DFT results

HSE06 run on monoclinic HgPbSn2Te4 [P2/m, no. 10] finished: enthalpy of formation = -0.25 eV atom⁻¹
MACE-MPA-0 (machine-learned potential) run on Lu2ScInO [P4/mmm] (remark: without LO-TO splitting) finished: top zone-centre optical mode = 301 1/cm
LDA run on Si5C [I-4m2], +2.25% biaxial strain in the (001) plane finished: near-Fermi-level density of states (DOS, window half-width ≈ 0.2 eV) = 0.043 states/eV per atom
r2SCAN run on tetragonal LaY2ZrO [P4/mmm, no. 123] finished: enthalpy of formation = -1.19 eV atom⁻¹
r2SCAN+D4 run on tetragonal SrAgO2 [P4/mmm, no. 123], uniaxial [001] strain of +0.8% finished: near-Fermi-level density of states (DOS, window half-width ≈ 0.2 eV) = 0.150 states/eV per atom, average Fermi velocity = 8.506 10⁵ m/s, energy relative to the unstrained structure = 0.408 meV/atom, longitudinal stress in uniaxial tension (+) or compression (−) = 1.101 GPa
PET-OMAD-S (machine-learned potential) run on trigonal Al3NPAs [P3m1, no. 156], (11-20) plane strained biaxially by +1% finished: energy relative to the unstrained structure = 1.712 meV/atom, half-trace of the in-plane stress tensor (compression negative) = 1.518 GPa
HLE16 run on tetragonal ordered AlP0.8As0.2 [I-4, no. 82] (remark: doubtful) finished: average electron effective mass = 0.42 mₑ
BEEF-vdW run on BaZn3Si [R3m] finished: average volume per atom = 24.2 Å3/atom
HISS+SOC run on Mg2SeTe [P4/mmm] finished: theoretical smallest valence-to-conduction band gap at the same k-point = 1.795 eV
WC run on SiN3Cl [P21/m] finished: average electron effective mass = 1.55 mₑ
r2SCAN run on orthorhombic ordered Cs0.6Li0.4Br [Imm2, no. 44] finished: εs = 6.9
optB86b-vdW run on Co2WSi3 [P-4m2] finished: lowest zone-centre optic mode frequency (negative when imaginary) = 190.0 1/cm
PBEsol run on cubic copper(I) tetracyanoborate [P-43m, no. 215], (001) plane strained biaxially by -1.6% finished: energy relative to the unstrained structure = 0.663 meV/atom, half-trace of the in-plane stress tensor (compression negative) = -0.423 GPa
rev-vdW-DF2 run on tetragonal Ti5TaSb2 [P-4m2, no. 115] finished: near-Fermi-level density of states (DOS, window half-width ≈ 0.2 eV) = 1.590 states/eV per atom
r2SCAN run on RbKHgP [P63mc] finished: lowest zone-centre optic mode frequency (negative when imaginary) = -34.83 1/cm
HSE06 run on Ta2NbN3 [P63/mmc] finished: theoretical bandgap = 0.00 eV
r2SCAN run on tetragonal Hf3VPt4 [I4mm, no. 107] finished: density = 16.15 g cm⁻³, average nearest-neighbor distance = 2.685 Å, lattice parameter along the a axis = 4.869 Å, cell length c = 11.85 Å, mean Hf–neighbor distance (10 nearest neighbors) = 2.913 Å, mean V–neighbor distance (10 nearest neighbors) = 2.882 Å
PBEsol run on Au2ZnGeS3Te [Cm] finished: theoretical bandgap = 0.00 eV
PBEsol run on orthorhombic ordered Cs0.5Na2.5H2F [Cmmm, no. 65] finished: average electronic part of the relative permittivity = 2.884, static refractive index n(0) averaged over directions = 1.698
WC run on tetragonal PdPtSn4 [P4/mmm, no. 123] finished: near-Fermi-level density of states (DOS, window half-width ≈ 0.2 eV) = 0.379 states/eV per atom
HSE06 run on CsO3 [P21] finished: theoretical bandgap = 0.00 eV
PET-OMat-S (machine-learned potential) run on Mg2Si3 [Pnnm] finished: average volume per atom = 19.2 Å3/atom
rVV10 run on Sn4Te4SeS [P2/m] (remark: doubtful) finished: near-Fermi-level density of states (DOS, window half-width ≈ 0.2 eV) = 0.548 states/eV per atom
r2SCAN run on CdZn3Se2Te2 [Pm], -1.2% biaxial strain in the (010) plane finished: theoretical smallest valence-to-conduction band gap at the same k-point = 1.111 eV